DFT results

Crystal & Symmetry & Method & Computed bandgap [eV] \\
\hline
B5P2AsSb2 & Imm2 & vdW-DF & 0.80 \\
AlCo$_3$Ta$_2$ & P4/mmm & DFT (r2SCAN) & 0.00 \\